compound, theory, remark, "terrace migration energy for hopping, upper terrace [eV]", "migration barrier along the step bottom, by hopping [eV]", "step-down diffusion barrier via the hopping mechanism, relative to the upper-edge site [eV]", "ES barrier for descent by hopping, E_saddle(step) − E_saddle(terrace) [eV]"
a single Ir adatom at a B step (with a triangular microfacet) of Ag(111), PBEsol, "the same calculation in r2SCAN+rVV10 missed its lab check on barriers; the adatom is metastable, as it's lower once it enters or rearranges the surface; functionals disagree on its spin", 0.102, 0.586, 0.952, 0.850